{"compound": "BiTlF6", "space_group": "Fm-3m, no. 225", "system": "+2.4% strain along [001], no Poisson relaxation", "method": "HSE06", "electron band mass [m_0]": 0.42}
{"compound": "Sc2C3N6", "space_group": "R-3c, no. 167", "system": "at p = 5 GPa", "method": "PBEsol", "electron band mass [m_0]": 1.61}
{"compound": "C2HgN2Se2", "space_group": "C2/m, no. 12", "system": "at p = 0.5 GPa", "method": "HSE06+D3", "electron band mass [m_0]": 0.65}
{"compound": "C24H22N2O4", "space_group": "P-1", "method": "r2SCAN+D3(BJ)", "remark": "doubtful: two programs disagree under rVV10", "electron band mass [m_0]": 2.34}
{"compound": "ordered Mg0.2Cd0.4Hg0.4Se", "space_group": "C2221, no. 20", "method": "r²SCAN", "electron band mass [m_0]": 0.07}
{"compound": "Rb2SiAsP", "space_group": "Ima2, no. 46", "method": "PBEsol+D3", "electron band mass [m_0]": 0.57}
{"compound": "C10H4N2S2", "space_group": "P-1, no. 2", "system": "(010) biaxial strain, ε∥ = +1%, ε⊥ = 0", "method": "rVV10", "remark": "doubtful", "electron band mass [m_0]": 2.17}
{"compound": "C28H14O6", "space_group": "P21/c, no. 14", "system": "at p = 8 GPa", "method": "r²SCAN", "electron band mass [m_0]": 1.57}
{"compound": "MgVO3", "space_group": "Cmcm", "system": "+2.4% biaxial strain in the (100) plane, other dimensions held", "method": "r²SCAN", "electron band mass [m_0]": 2.32}
{"compound": "cubic BTO", "method": "LDA", "electron band mass [m_0]": 0.55, "lab value": "BaTiO3 (P4mm): electron mass = 6.5 m_e"}
{"compound": "calcium plumbate", "space_group": "I4/mmm, no. 139", "system": "lattice fixed to that of Ca2ZrO4", "method": "HSE06", "electron band mass [m_0]": 0.39}
{"compound": "palmierite-type strontium orthovanadate", "method": "PBEsol", "electron band mass [m_0]": 2.00}
{"compound": "Ga2Se2Te", "space_group": "I41md, no. 109", "system": "+1.5% (001) biaxial strain", "method": "r2SCAN+D3(BJ)", "remark": "doubtful", "electron band mass [m_0]": 0.44}
{"compound": "C18H8O4", "space_group": "P21/c", "method": "TASK", "electron band mass [m_0]": 2.79}
{"compound": "C3H12AlN", "space_group": "R3m", "system": "on the lattice of C3H12GaN", "method": "MVS", "electron band mass [m_0]": 1.50}
{"compound": "monoclinic Y2O3", "space_group": "C2/m", "method": "LDA", "electron band mass [m_0]": 1.06}
{"compound": "NaFeAlH6", "space_group": "P312, no. 149", "system": "-1.5% (0001) biaxial strain", "method": "TASK", "electron band mass [m_0]": 1.13}
{"compound": "ordered Cd0.25Hg0.75S", "space_group": "P-43m, no. 215", "method": "HSE06", "electron band mass [m_0]": 0.08}
{"compound": "zinc-blende BeS", "space_group": "F-43m", "system": "-2% biaxial strain in the (001) plane", "method": "PBEsol", "electron band mass [m_0]": 0.36}
{"compound": "C4Cl4S3", "space_group": "P-1, no. 2", "method": "EV93", "remark": "doubtful", "electron band mass [m_0]": 2.81}
{"compound": "AgAuZnSiS4", "space_group": "I-4, no. 82", "system": "+2% (001) biaxial strain", "method": "HSE06", "electron band mass [m_0]": 0.21}
{"compound": "C8H4N2", "space_group": "P21/c, no. 14", "method": "rVV10", "electron band mass [m_0]": 2.38}
{"compound": "Cu2MgCl4", "space_group": "Aem2, no. 39", "system": "at p = 2 GPa", "method": "GFN1-xTB (tight binding)", "electron band mass [m_0]": 0.64}
{"compound": "C4F6", "space_group": "R-3m, no. 166", "method": "LDA", "remark": "doubtful", "electron band mass [m_0]": 4.01}
{"compound": "ordered AgI2Br0.5Cl0.5", "space_group": "Pm, no. 6", "method": "PBEsol", "electron band mass [m_0]": 0.47}
{"compound": "C2P2O6S2", "space_group": "C2/c, no. 15", "system": "at p = 6 GPa", "method": "r2SCAN+D3(BJ)", "electron band mass [m_0]": 1.14}
{"compound": "β-RbCuC2", "method": "MGGAC", "remark": "doubtful", "electron band mass [m_0]": 0.51}
{"compound": "Na2AgCuTe2", "space_group": "P-6m2, no. 187", "method": "HSE06", "electron band mass [m_0]": 0.12}
{"compound": "KGaSnS4", "space_group": "I-4", "method": "PBEsol+D3(BJ)", "electron band mass [m_0]": 0.43}
{"compound": "Sr5N2Se2", "space_group": "C2/m", "system": "-1.5% biaxial strain in the (001) plane", "method": "HSE06", "electron band mass [m_0]": 0.28}
{"compound": "Mg2Pb3S3Se2", "space_group": "Imm2, no. 44", "system": "+2% (001) biaxial strain", "method": "PBEsol", "electron band mass [m_0]": 0.23}
{"compound": "ordered Al0.75Ga0.25PS3Se", "space_group": "P1, no. 1", "system": "+1% (001) biaxial strain", "method": "r²SCAN", "electron band mass [m_0]": 0.89}